First-principles data

According to HSE06 hybrid DFT, Ba6As2SeS (space group P21/c) has a computed band gap Eg of 0.4 eV.